With HSE06 hybrid DFT, we obtain for the Te(As) defect (site 2 of 2) in triclinic Ga₂AsSb (space group P1, No. 1) (1 in 8) a calculated widest gap in the density of states around EF of 0.544 eV and a calculated HOMO-LUMO gap of 0.000 eV. Experiment gives undoped GaAs0.5Sb0.5 (alloy, F-43m) a band gap of 0.81 eV.